DFT-LDA predicts that tetragonal HfTaNbAu (space group I4/mmm) (remark: doubtful: it includes the strain energy of another functional's geometry) has an E_mix (ref. Ta₂NbAu and Hf₂NbAu, both P4/mmm) of -11.23 meV per atom.
r²SCAN predicts that trigonal Na₂LiRhH₆ (space group P3̄m1) (biaxial ε∥ = +0.8%, (0001) plane) has a calculated Eg^dir of 3.449 eV.